Calculated properties

compound & symmetry & functional & result \\
\hline
tetragonal Ir$_2$Pt & I4/mmm & r²SCAN & phonon-limited basal-plane resistivity at room temperature 7.890 uOhm cm; ρ$_{ph}$(300 K) along c 9.969 uOhm cm; EPC constant λ 0.477; electron mean free path at room temperature 5.843 nm \\
ScMg2Sb & P4/mmm & OFR2 & E$_f$ -0.39 eV/atom \\